Computed values

Sr2IrH5 [I4mm], +1.2% strain applied along the [001] axis; r2SCAN meta-GGA; E_strain: 0.536 meV/atom; uniaxial normal stress (compression negative): 1.031 GPa
antifluorite lithia, -0.5% strain applied along the [001] axis; HSE06+BSE; exciton binding energy (lowest direct state): 0.969 eV; E_opt (first bright exciton): 6.128 eV; n(589 nm) with excitonic effects: 1.828 [observed: unstrained Li2O (Fm-3m): refractive index 1.644 (at 589.3 nm, 293 K)]
YCuSn [P6_3mc]; r2SCAN meta-GGA; average volume per atom: 22 A^3/atom
Mg2Y3Li [P4/mmm]; MACE-MPA-0 (machine-learned potential); average volume per atom: 27 A^3/atom
CaPdF6 [Fm-3m], biaxially strained by +3% in the (111) plane; DFT (PBEsol) (remark: without LO-TO splitting); ω_max(Γ): 612 cm⁻¹
In4PN2Sb [Pm]; DFT-LDA (remark: doubtful: it includes the strain energy of another functional's geometry); ΔH_mix relative to In4N3Sb (Pmm2) and In4P3Sb (Pmm2): 29.44 meV/atom
La4Pt4I3Br [Cm]; HSE06+D3(BJ); calculated band gap: 1.4 eV
InGaB2Sb4 [Amm2]; PET-MAD-S 1.6 (machine-learned potential); average volume per atom: 24 A^3/atom
LaHfNO2 [I2_12_12_1]; r²SCAN+D3(BJ); ΔH_f: -3.2 eV per atom
YMo2Al4 [I4/mmm]; MACE-MPA-0 (machine-learned potential); VRH shear modulus G: 68.41 GPa; Hill-averaged Young's modulus: 174.3 GPa; C11: 193.9 GPa; C12: 97.52 GPa; C13: 68.97 GPa; C33: 308.7 GPa
KCaAs [P4/nmm]; mBEEF; average volume per atom: 34 A^3/atom
ZnAlPS [R3m]; HSE06 hybrid DFT; calculated band gap: 3.0 eV
K2NbSbO6 [Fm-3m]; DSH; calculated band gap: 5.0 eV
RbKO [P4_2/mmc]; PET-OMAD-S+D3(BJ) (machine-learned potential); VRH shear modulus G: 8.28 GPa; Hill-averaged Young's modulus: 22.83 GPa; C11: 44.24 GPa; C12: 33.77 GPa; C13: 14.15 GPa; C33: 69.59 GPa
YLuH4S4Cl2 [Pm]; AM05; calculated band gap: 2.1 eV
Zr6MoSn [Pm-3]; r²SCAN+SOC; average volume per atom: 22 A^3/atom
CaMg2Ag4 [I4/mmm]; vdW-DF2; average volume per atom: 22 A^3/atom
Ca3SeSiC2 [Cmmm]; r2SCAN meta-GGA; electron effective mass m*: 0.30 m_e
ScInSe2 [Amm2]; DFT (PBEsol) (remark: without LO-TO splitting); ω_max(Γ): 212 cm⁻¹
MgLu2HfO6 [R-3]; HSEsol (remark: without LO-TO splitting); ω_max(Γ): 696 cm⁻¹
CdZnIn4O8 [R3m]; DFT (PBEsol); lowest Γ-point phonon frequency excluding acoustic modes (imaginary reported as negative): 77.47 cm⁻¹
La2Rh4FeNiB2 [I4/mmm]; rev-vdW-DF2; mean density of states in a window of roughly ±0.2 eV centred on E_F: 0.569 states/eV per atom; near-E_F spin polarization: -84.57 %; largest on-site spin moment: 1.727 Bohr magnetons
zircon scandium vanadate, pressure: 8 GPa; MACE-MPA-0 (machine-learned potential); lowest Γ-point phonon frequency excluding acoustic modes (imaginary reported as negative): 84.24 cm⁻¹
Hg2AgInSe4 [I-42m]; M06-SX; calculated E_g^dir: 0.488 eV